Simulation summary

DD-PBE0 on HSE06 geometries run on wurtzite GaN in P63mc, Li on Ga's site, charge -1, spin 1/2, about C3v symmetry, nucleus: Ga with 4 N at 1.94 to 1.95 Å, 4.37 Å from the atom with the most spin, mean of 6 alike (remark: the isotropic part lacks core polarization) finished: gallium-69 contact hyperfine constant = -7.18 MHz, b(⁶⁹Ga) (axial hf term, A∥ = a + 2b) = 0.87 MHz
DD-PBE0 on HSE06 geometries run on IGZO in P2/m, #10, Mg–O defect pair (Mg_Zn–Oᵢ), Ga and Zn ordered in rows, charge +1, spin 1/2, about Cs symmetry, nucleus: Ga with 5 O at 1.87 to 2.14 Å, 4.49 Å from the atom with the most spin, mean of 2 alike (remark: the isotropic part lacks core polarization) finished: gallium-69 contact hyperfine constant = -5.44 MHz, b(⁶⁹Ga) (axial hf term, A∥ = a + 2b) = 0.39 MHz
hybrid DFT (HSE06) run on β-gallium oxide, Mg at the Ga position, charge 0, spin 1/2, on the Ga site with 6 O at a mean 2.00 Å, about C1 symmetry, nucleus: Ga with 4 O at 1.81 to 1.86 Å, 3.29 Å from the atom with the most spin (remark: the isotropic part lacks core polarization) finished: gallium-69 contact hyperfine constant = -5.89 MHz, b(⁶⁹Ga) (axial hf term, A∥ = a + 2b) = 0.50 MHz